First-principles data

| Formula | System | Method | Remark | Result |
|---|---|---|---|---|
| AsMe3 adsorbed on bare Cu(111) | coverage 1.14 per nm², intact | rev-vdW-DF2 | the same calculation in r2SCAN+rVV10 missed its lab check | E_ads (negative for stable adsorption) -1.18 eV |
| AlCl3 on free-standing single-layer h-BN | coverage 0.74 per nm², intact | rev-vdW-DF2//r2SCAN+rVV10 | not checked against measurements; counts from the monomer, though the vapour can be largely dimers | E_ads (negative for stable adsorption) -0.71 eV |
| Al(CH3CH(CH2)CH3)2(CH3CH(CH3)O) adsorbed on Al-terminated γ-TiAl(110) | - | rev-vdW-DF2 | this method missed its lab check; some starts fell apart, so it may be short-lived | adsorption energy (negative values indicate binding) -2.06 eV; energy of formation from Al(s), CH4(g), H2O(g) and H2(g) 4.41 eV |
| Al(C2H5)3 adsorbed on Al-terminated θ-CuAl2(001) precovered with 8.2 Cl per nm² | 1.46 nm² cell | RPBE//rev-vdW-DF2 | the same calculation in rev-vdW-DF2 missed its lab check on clean surfaces; the surface itself rearranges | adsorption energy (negative values indicate binding) 0.33 eV |
| AlEt3 adsorbed on bare anatase TiO2(101) | coverage 0.86 per nm², intact | HSE06-D3//r2SCAN+rVV10 | not checked against measurements; counts from the monomer, though the vapour can be largely dimers; at best metastable, as a reacted form is lower in r2SCAN+rVV10 | E_ads (negative for stable adsorption) -2.17 eV |
| CF4 over a complete fcc-hollow H adlayer on Ru(0001) | coverage 0.99 per nm², intact | r2SCAN+rVV10 | not checked against measurements | E_ads (negative for stable adsorption) -0.22 eV |
| N2 adsorbed on W(110), with half a layer of O in threefold hollows (2×1) | coverage 0.88 per nm², intact | RPBE | not checked against measurements | E_ads (negative for stable adsorption) 0.10 eV |
| F adatom on Rh(111) already carrying 9.9 AlF species/nm² | 1.01 nm² cell | rev-vdW-DF2 | this method missed its lab check on clean surfaces; the layer rearranges into a higher form than its reference, and a lower one may exist | adsorption energy (negative values indicate binding) -2.25 eV; shift in adsorption energy vs. the clean surface (positive if weaker) 1.52 eV |
| methanol on the bare RuO2(110) surface | coverage 0.85 per nm², intact | rev-vdW-DF2 | the same calculation in r2SCAN+rVV10 missed its lab check | E_ads (negative for stable adsorption) -1.57 eV |
| H2O adsorbed on a bare GaAs(110) slab | coverage 0.74 per nm², intact | ωB97M-V//r2SCAN+rVV10 | the same calculation in r2SCAN+rVV10 missed its lab check | E_ads (negative for stable adsorption) -0.93 eV |
| N2(ads) on a-SiO2, Si-CH3 site density 4.1 /nm² | coverage 0.69 per nm², intact | rev-vdW-DF2//r2SCAN+rVV10 | not checked against measurements; one small patch, and a learned potential made the glass | E_ads (negative for stable adsorption) -0.18 eV |
| CH3I adsorbed on the Ni/Si-terminated NiSi(111) surface | - | rev-vdW-DF2 | this method missed its lab check | adsorption energy (negative values indicate binding) -0.63 eV; energy of formation from CH4(g), HI(g) and H2(g) 0.03 eV |
| H2 on non-crystalline Si3N4 with surface densities of 4.3 NH2 and 4.3 NH per nm² | coverage 0.86 per nm², intact | r2SCAN+rVV10 | not checked against measurements; one small patch, and a learned potential made the glass; the surface is metastable, as it has a lower form | E_ads (negative for stable adsorption) -0.10 eV |
| HfCl4 adsorbed on bare rutile GeO2(110) | coverage 0.93 per nm², intact | rev-vdW-DF2//r2SCAN+rVV10 | not checked against measurements; depends on the slab's thickness | E_ads (negative for stable adsorption) -1.83 eV |
| SiH3Cl* on Si-terminated tetragonal MoSi2(112) with O* preadsorbed at 12.1 nm⁻² | 1.24 nm² cell | r2SCAN+rVV10//rev-vdW-DF2 | the same calculation in rev-vdW-DF2 missed its lab check on clean surfaces; the surface itself rearranges; the layer has a lower arrangement that the search missed; may include a further rebuilding of the surface | adsorption energy (negative values indicate binding) -0.58 eV |
| Ru(tmm)(CO)3 adsorbed on Al-terminated RuAl(100) precovered with 1.9 tmm per nm² | 1.61 nm² cell, tmm: trimethylenemethane | optB88-vdW//rev-vdW-DF2 | the same calculation in rev-vdW-DF2 missed its lab check on clean surfaces | adsorption energy (negative values indicate binding) -1.72 eV; shift in adsorption energy vs. the clean surface (positive if weaker) -0.02 eV |